At the RPBE level, NiCuIn in P3m1 shows a density of states within about 0.4 eV of the Fermi level of 0.501 states/eV per atom.

At the r2SCAN+rVV10 level, SnCoNa2O4 in C2/m ((001) biaxial strain, ε = +1%) shows a largest spin moment on one atom of 2.575 μB.

According to r2SCAN, VTiZr2Si4 in Pmm2 has a volume of 16 Å³ per atom.

According to optB88-vdW, Sn2Si4C3Ge3 in P3m1 has a formation energy of 0.2 eV per atom.